Relaxed structures from a DFT study of an adatom of Cr on free-standing monolayer 1T-SnS2

They can include metastable forms and reference structures, such as a clean host or a free molecule. Learned potentials proposed many of the starting structures, and made any amorphous part.

A slab (CrS72Sn36, charge +2, net moment 2 μB), relaxed in rev-vdW-DF2:
109
Lattice="22.0974 0 0 -11.0487 19.1369 0 0 0 19" pbc="T T F"
S 1.985 1.146 7.774
S 20.114 1.145 7.772
S 11.049 16.846 7.773
S 5.563 1.069 7.938
S 16.534 1.07 7.935
S 3.708 4.283 7.937
S 18.389 4.283 7.936
S 9.194 13.784 7.935
S 12.904 13.785 7.937
S 9.217 1.059 7.989
S 12.881 1.06 7.988
S 0 4.222 7.985
S 7.387 4.264 7.958
S 11.049 4.254 7.976
S 14.711 4.265 7.958
S -1.833 7.439 8.012
S 1.832 7.439 8.012
S 9.208 7.441 7.975
S 12.889 7.442 7.976
S 5.526 7.452 7.988
S 16.571 7.452 7.988
S -3.679 10.634 8.022
S 0 10.633 8.033
S 3.679 10.634 8.021
S 7.358 10.625 7.987
S 11.049 10.607 7.958
S 14.74 10.626 7.989
S -5.523 13.831 8.014
S -1.841 13.821 8.034
S 1.841 13.821 8.033
S 5.523 13.831 8.012
S -7.392 17.026 7.988
S -3.691 17.005 8.014
S 0 17.006 8.022
S 3.69 17.005 8.012
S 7.393 17.026 7.985
Sn 0 0 8.685
Sn 3.764 0.028 9.394
Sn 18.335 0.028 9.39
Sn 1.905 3.244 9.392
Sn 5.567 3.214 9.421
Sn 16.53 3.214 9.42
Sn 20.192 3.245 9.391
Sn 11.049 12.708 9.42
Sn 9.191 15.864 9.391
Sn 12.905 15.865 9.393
Sn 7.397 0.002 9.475
Sn 11.049 0.001 9.492
Sn 14.701 0.002 9.472
Sn 9.22 3.195 9.466
Sn 12.878 3.195 9.465
Sn 0 6.406 9.505
Sn 3.7 6.404 9.472
Sn 7.377 6.387 9.465
Sn 11.049 6.379 9.466
Sn 14.721 6.387 9.465
Sn 18.397 6.405 9.473
Sn -5.525 9.568 9.492
Sn -1.841 9.577 9.513
Sn 1.841 9.577 9.513
Sn 5.525 9.568 9.49
Sn 9.206 9.555 9.465
Sn 12.892 9.555 9.466
Sn 7.352 12.73 9.472
Sn 14.745 12.73 9.474
Sn -3.675 12.754 9.515
Sn 0 12.758 9.526
Sn 3.675 12.754 9.513
Sn -5.501 15.934 9.508
Sn -1.834 15.942 9.515
Sn 1.834 15.942 9.513
Sn 5.501 15.934 9.505
S 3.657 2.111 10.882
S 7.348 2.131 10.942
S 14.75 2.131 10.941
S 18.44 2.111 10.88
S 5.519 5.298 10.941
S 16.578 5.297 10.941
S 9.22 11.708 10.941
S 12.877 11.708 10.942
S 11.048 14.914 10.881
S 11.049 2.131 10.964
S -1.843 5.277 10.951
S 1.843 5.278 10.951
S 9.204 5.314 10.952
S 12.894 5.314 10.952
S -3.684 8.494 10.985
S 0 8.496 11.002
S 3.684 8.495 10.984
S 7.37 8.503 10.963
S 11.048 8.509 10.952
S 14.728 8.502 10.964
S -5.534 11.699 10.986
S -1.845 11.692 11.008
S 1.846 11.692 11.007
S 5.534 11.699 10.984
S -7.4 14.902 10.953
S -3.69 14.888 11.004
S 0.001 14.888 11.008
S 3.691 14.889 11.002
S 7.4 14.903 10.95
S -5.557 18.095 10.953
S -1.849 18.08 10.986
S 1.851 18.08 10.985
S 5.558 18.094 10.95
S -0.001 2.178 11.08
S -9.165 18.049 11.083
S 9.165 18.049 11.08
Cr 0 0.001 11.228

A slab (CrS72Sn36, charge +1, net moment 3 μB), relaxed in rev-vdW-DF2:
109
Lattice="22.0974 0 0 -11.0487 19.1369 0 0 0 19" pbc="T T F"
S 2.011 1.161 7.789
S 20.105 1.162 7.8
S 11.059 16.83 7.801
S 5.542 1.064 8.005
S 9.21 1.06 8.024
S 12.888 1.057 8.023
S 16.558 1.055 8.004
S 0.003 4.248 7.998
S 11.039 4.246 8.006
S 3.693 4.268 8.003
S 7.369 4.254 8.009
S 14.71 4.251 7.98
S 18.388 4.275 7.954
S -1.83 7.448 7.982
S 1.845 7.445 8.016
S 5.524 7.446 8.022
S 9.197 7.437 8.006
S 12.879 7.435 7.982
S 16.564 7.447 7.967
S -3.676 10.637 7.979
S 0.013 10.64 8.008
S 3.69 10.639 8.03
S 7.36 10.633 8.022
S 11.037 10.614 7.981
S 14.731 10.622 7.968
S -5.514 13.829 7.984
S -1.828 13.829 8.01
S 1.854 13.829 8.034
S 5.53 13.836 8.046
S 9.193 13.812 8.003
S 12.897 13.787 7.955
S -7.369 17.015 8.002
S -3.68 17.013 8.019
S 0.009 17.013 8.031
S 3.698 17.008 8.046
S 7.38 17.018 8.049
Sn 0.009 0.005 8.664
Sn 20.207 3.252 9.43
Sn 12.919 15.873 9.432
Sn 3.722 0 9.467
Sn 11.049 0 9.515
Sn 14.718 0.002 9.518
Sn 18.381 0.02 9.489
Sn 1.861 3.222 9.465
Sn 5.542 3.2 9.485
Sn 9.209 3.19 9.504
Sn 12.88 3.192 9.492
Sn 16.544 3.207 9.457
Sn -3.698 6.409 9.452
Sn -0.004 6.408 9.493
Sn 3.688 6.395 9.505
Sn 7.367 6.38 9.503
Sn 11.044 6.376 9.485
Sn 14.722 6.383 9.464
Sn -5.523 9.569 9.455
Sn -1.84 9.579 9.473
Sn 1.843 9.579 9.504
Sn 5.525 9.569 9.514
Sn 9.204 9.558 9.492
Sn 12.889 9.557 9.464
Sn -7.347 12.73 9.454
Sn 7.36 12.745 9.518
Sn 11.049 12.723 9.457
Sn -3.673 12.754 9.474
Sn 0.005 12.761 9.504
Sn 3.683 12.759 9.525
Sn -5.501 15.929 9.497
Sn -1.832 15.944 9.507
Sn 1.843 15.947 9.526
Sn 5.516 15.943 9.549
Sn 9.207 15.906 9.489
Sn -3.667 19.134 9.508
S 18.432 2.153 10.932
S -1.868 5.34 10.943
S 16.573 5.321 10.941
S -3.689 8.513 10.948
S 14.735 8.507 10.946
S -5.521 11.685 10.949
S 12.894 11.691 10.942
S -7.359 14.85 10.946
S 11.079 14.885 10.933
S 3.646 2.106 10.951
S 7.351 2.126 10.987
S 11.048 2.13 10.992
S 14.74 2.142 10.976
S 1.831 5.307 10.977
S 5.516 5.304 10.986
S 9.207 5.316 10.983
S 12.893 5.321 10.965
S -0.007 8.513 10.979
S 3.677 8.503 10.997
S 7.368 8.503 10.991
S 11.054 8.505 10.965
S -1.846 11.692 10.971
S 1.839 11.694 10.999
S 5.528 11.692 11.008
S 9.224 11.694 10.976
S -3.679 14.874 10.982
S -0.001 14.882 11
S 3.683 14.884 11.022
S 7.383 14.884 11.009
S -5.538 18.069 10.98
S -1.846 18.069 10.999
S 1.841 18.079 11.009
S 5.534 18.088 11.009
S -0.09 2.283 11.087
S -9.123 17.919 11.087
S 9.211 18.074 11.058
Cr 0.087 0.053 11.211

A slab (CrS72Sn36, net moment 4 μB), relaxed in rev-vdW-DF2:
109
Lattice="22.0974 0 0 -11.0487 19.1369 0 0 0 19" pbc="T T F"
S 2.005 1.156 7.791
S 20.093 1.157 7.791
S 11.048 16.821 7.793
S 5.544 1.06 8.003
S 9.211 1.063 8.011
S 12.886 1.063 8.011
S 16.553 1.06 8.003
S 0 4.275 8.006
S 3.69 4.271 8.001
S 7.372 4.256 8.005
S 11.048 4.253 8.01
S 14.725 4.256 8.005
S 18.407 4.271 8.001
S 5.526 7.445 8.01
S 9.207 7.442 8.01
S 12.89 7.442 8.01
S 16.571 7.446 8.01
S -1.84 7.451 8.01
S 1.84 7.451 8.009
S -3.681 10.633 8.011
S 0 10.637 8.012
S 3.681 10.633 8.01
S 7.364 10.629 8.011
S 11.049 10.625 8.006
S 14.733 10.629 8.011
S -5.517 13.818 8.013
S -1.838 13.819 8.014
S 1.837 13.819 8.013
S 5.516 13.819 8.012
S 9.195 13.805 8.004
S 12.902 13.806 8.004
S -7.346 16.998 8.009
S -3.677 17.004 8.013
S 0 17.008 8.012
S 3.676 17.005 8.012
S 7.346 16.999 8.008
Sn 0 -0.001 8.658
Sn -1.855 3.221 9.478
Sn 1.855 3.22 9.478
Sn 5.532 3.195 9.485
Sn 9.209 3.19 9.496
Sn 12.888 3.19 9.496
Sn 16.564 3.194 9.485
Sn -3.686 6.394 9.496
Sn 0 6.399 9.504
Sn 3.686 6.394 9.497
Sn 7.368 6.38 9.495
Sn 11.048 6.379 9.494
Sn 14.73 6.38 9.496
Sn -5.523 9.569 9.497
Sn -1.841 9.573 9.496
Sn 1.841 9.573 9.496
Sn 5.522 9.569 9.496
Sn 9.207 9.566 9.496
Sn 12.89 9.566 9.497
Sn -7.354 12.747 9.5
Sn 7.354 12.747 9.499
Sn 11.048 12.748 9.487
Sn -3.678 12.755 9.498
Sn 0 12.758 9.499
Sn 3.678 12.755 9.498
Sn -9.187 15.92 9.482
Sn -5.506 15.937 9.508
Sn -1.837 15.944 9.499
Sn 1.837 15.945 9.498
Sn 5.506 15.937 9.507
Sn 9.186 15.919 9.481
Sn -7.331 19.132 9.481
Sn -3.668 19.132 9.499
Sn 0 19.135 9.498
Sn 3.668 19.132 9.498
Sn 7.332 19.133 9.48
S 3.672 2.121 10.957
S 7.364 2.13 10.977
S 11.048 2.128 10.982
S 14.733 2.13 10.977
S 18.425 2.121 10.956
S -1.853 5.344 10.978
S 1.852 5.344 10.978
S 5.526 5.313 10.976
S 9.209 5.317 10.979
S 12.888 5.317 10.979
S 16.571 5.313 10.976
S -3.687 8.51 10.984
S 0 8.516 10.987
S 3.687 8.51 10.984
S 7.366 8.504 10.981
S 11.048 8.503 10.98
S 14.731 8.504 10.981
S -5.522 11.687 10.986
S -1.841 11.694 10.985
S 1.841 11.694 10.985
S 5.521 11.687 10.985
S 9.21 11.694 10.978
S 12.887 11.694 10.978
S -7.346 14.86 10.982
S -3.673 14.878 10.99
S 0 14.883 10.986
S 3.673 14.878 10.989
S 7.346 14.86 10.981
S 11.048 14.896 10.959
S -5.494 18.069 10.982
S -1.834 18.075 10.986
S 1.834 18.075 10.985
S 5.494 18.069 10.981
S 0 2.262 11.064
S -9.09 18.006 11.066
S 9.09 18.006 11.066
Cr -0.001 0.001 11.209
